Calculations on randomly distributed substitutional Ge on Al sites in tetragonal Al<sub>2</sub>Cu (space group I4/mcm) (6.2 defects per 100 lattice sites, i.e. 9% of the Al sublattice) with GGA-PBEsol yield a minimum Ge–Ge nearest-neighbor distance of 2.65 Å, a smallest separation between any germanium atom and its nearest copper neighbour of 2.54 Å, a smallest separation between any germanium atom and its nearest aluminum neighbour of 2.59 Å, a minimum Cu–Cu nearest-neighbor distance of 2.41 Å, a smallest separation between any copper atom and its nearest aluminum neighbour of 2.52 Å and a minimum Al–Al nearest-neighbor distance of 2.66 Å.